DFT (PBE) run on Li7BiO6 (space group R3), on the lattice of Li7TaO6 finished: mean distance to the closest neighbouring atom = 1.891 Å, average nearest-neighbor distance at the 6-coordinate Bi site = 2.115 Å
optB88-vdW run on NiCu2Al (space group #10) finished: near-Fermi-level density of states (DOS, window half-width ≈ 0.2 eV) = 0.434 states/eV per atom, ⟨v_F⟩ = 5.472 10⁵ m/s
DFT (PBE) run on ordered In0.5Ga0.5AlO3 (space group #146), +0.8% [0001] uniaxial strain finished: strain energy = 0.493 meV/atom, axial stress under uniaxial loading (tensile positive) = 2.197 GPa
DFT (PBEsol) run on MgAl3B8 (space group #47) finished: heat of formation = -0.1 eV atom⁻¹
PBE+D3(BJ) run on AlNbAs2Cl2 (space group P2/m), at 8 GPa finished: near-Fermi-level density of states (DOS, window half-width ≈ 0.2 eV) = 0.459 states/eV per atom
PET-MAD-S 1.6 (machine-learned potential) run on copper indium diselenide (space group #12) (remark: doubtful) finished: bulk modulus = 81 GPa [observed: CuInSe2 (chalcopyrite, I-42d): bulk modulus = 48 GPa]
mBJ run on ScInSi2O7 (space group #5), P = 6 GPa finished: hole effective mass m_h* harmonically averaged over directions = 2.598 m_e
DFT (LDA) run on W12Pt2AgAl (space group #10) (remark: doubtful: it includes the strain energy of another functional's geometry) finished: heat of formation = 0.1 eV atom⁻¹
MACE-MPA-0 (machine-learned potential) run on ordered In0.5Ga0.5AlS3 (space group #146) finished: volume = 19 Å³/atom
DFT (PBE) run on GaAl2As3 (space group #8), ordered Cm structure with 44% unlike-atom pairs finished: E − E(Cm order, 39% unlike pairs) = 0.170 meV/atom
PET-OMat-S (machine-learned potential) run on CaZrSi2 (space group #38), under biaxial strain of +2% in the (001) plane finished: volume = 21 Å³/atom
DFT (r2SCAN) run on Ti4FeS8 (space group #216) finished: near-Fermi-level density of states (DOS, window half-width ≈ 0.4 eV) = 0.553 states/eV per atom, spin polarization near the Fermi level = -61.45 %, maximum spin magnetic moment on a single atom = 3.056 μ_B